1. groutite (MnO(OH)): r2SCAN+U shear modulus G 58 GPa, Young's modulus (Y) 145 GPa
2. δ-LiAlO$_{2}$: DFT-r2SCAN shear modulus G 143 GPa, Young's modulus (Y) 335 GPa
3. GdTa$_{2}$Ge$_{2}$ [I4/mmm, no. 139]: DFT-r2SCAN shear modulus G 59 GPa, Young's modulus (Y) 154 GPa
4. CsInBiSb [C2/m, no. 12]: r2SCAN+rVV10 shear modulus G 7 GPa, Young's modulus (Y) 18 GPa
5. TaBeB [P$\bar{6}$m2, no. 187]: DFT-PBE shear modulus G 226 GPa, Young's modulus (Y) 518 GPa
6. DyCoB$_{2}$ [Pnma, no. 62]: DFT-PBE shear modulus G 105 GPa, Young's modulus (Y) 259 GPa
7. Re$_{2}$OsIrB$_{2}$ [P3m1, no. 156], no spin: DFT-r2SCAN shear modulus G 233 GPa, Young's modulus (Y) 580 GPa
8. Sc4Mg4B6O5 [R-3m]: DFT-PBE shear modulus G 142 GPa, Young's modulus (Y) 333 GPa
9. YCuAs$_{2}$ [P2$_{1}$/m, no. 11]: DFT-r2SCAN shear modulus G 50.8 GPa, Young's modulus (Y) 129 GPa
10. Hf$_{2}$AsTe [R3m, no. 160]: DFT-r2SCAN shear modulus G 47 GPa, Young's modulus (Y) 123 GPa
11. LiGdGa [P$\bar{6}$2m, no. 189]: DFT-r2SCAN shear modulus G 18.9 GPa, Young's modulus (Y) 50 GPa
12. HfCrSi [Pnma], no spin: DFT-r2SCAN shear modulus G 109 GPa, Young's modulus (Y) 274 GPa